[r2SCAN] FeCoCu2Be3 (I4mm): formation energy = -0.10 eV/atom
[r2SCANh] Rh2WO6 (P42/mnm): formation energy = -1.55 eV/atom
[r2SCAN+rVV10] BiScSe3 (R3m): formation energy = -1.17 eV/atom
[r2SCAN] Nb2Fe3Si (P63/mmc): formation energy = -0.35 eV/atom
[r2SCAN] La2HfO4 (Cm): formation energy = -3.42 eV/atom
[r2SCAN] RbNbO3 (Fd-3m): formation energy = -2.69 eV/atom
[r2SCAN+rVV10] Cu5InTe4 (P1): formation energy = -0.10 eV/atom
[r2SCAN] MgPd8Pt71 (P4/m): formation energy = -0.05 eV/atom
[r2SCAN] Mg2MoO5 (P-1): formation energy = -2.60 eV/atom
[r2SCAN+rVV10] VS2 (I-4m2): formation energy = -1.00 eV/atom
[r2SCAN] CoSn3 (I41/acd): formation energy = 0.09 eV/atom
[r2SCAN] Ca2SnSiTe6 (C2/m): formation energy = -0.81 eV/atom
[r2SCAN] CuGa2VN4 (P2221): formation energy = -0.59 eV/atom
[r2SCAN] MgTaN2 (I41/amd): formation energy = -1.29 eV/atom
[r2SCAN] BaAg4O3 (Pbcm): formation energy = -0.85 eV/atom
[r2SCAN+U+rVV10] LaFeSnO5 (P212121): formation energy = -2.46 eV/atom